DFT results

| crystal | case | functional | remark | result |
|---|---|---|---|---|
| a 3-atom Pt cluster on bare RuAl(110) | lowest form found, unreacted with the surface | PBEsol | the same calculation in r2SCAN+rVV10 missed its lab check; the program warned about an electronic state | binding energy per atom against free atoms (positive if bound) 6.32 eV |
| Co_6 on α-cristobalite SiO2(101) with 4.9 Cl/nm² | most favorable adsorption geometry found, cluster unreacted with the surface | HSE06+D3(BJ)//r2SCAN+rVV10 | the same calculation in r2SCAN+rVV10 missed its lab check; rests on an intact structure that is metastable against reacting with the surface | binding energy per atom against free atoms (positive if bound) 1.67 eV; energy to split into adsorbed clusters of 4 and 2 atoms 3.08 eV |
| a 3-atom Nb cluster on graphene | lowest form found, unreacted with the surface | rev-vdW-DF2 | the same calculation in r2SCAN+rVV10 missed its lab check; the program warned about an electronic state | binding energy per atom against free atoms (positive if bound) 4.21 eV |
| 4-atom tin cluster adsorbed on the hydrogen-passivated 4H-SiC(0001) surface (one H per outermost Si) | most favorable adsorption geometry found, cluster unreacted with the surface | PBEsol | the same calculation in r2SCAN+rVV10 missed its lab check; the program warned about an electronic state | binding energy per atom against free atoms (positive if bound) 2.55 eV |
| Ru_6 cluster on 1L-MoTe2 | most favorable adsorption geometry found, cluster unreacted with the surface | HSE06+D3(BJ)//r2SCAN+rVV10 | the same calculation in r2SCAN+rVV10 missed its lab check; rests on an intact structure that is metastable against reacting with the surface; the program warned about an electronic state; its magnetic state differs between methods | binding energy per atom against free atoms (positive if bound) 3.62 eV; energy to split into adsorbed clusters of 4 and 2 atoms 2.27 eV |
| Pd6 on S-deficient monolayer MoS2 (freestanding, one S vacancy per 16 top S sites) | most favorable adsorption geometry found, cluster unreacted with the surface | r2SCAN+rVV10 | this method missed its lab check | binding energy per atom against free atoms (positive if bound) 3.43 eV |
| supported Sn_2 cluster on 1L HfS2 (1T polytype) | most favorable adsorption geometry found, cluster unreacted with the surface | rev-vdW-DF2 | the same calculation in r2SCAN+rVV10 missed its lab check; the program warned about an electronic state | binding energy per atom against free atoms (positive if bound) 2.23 eV |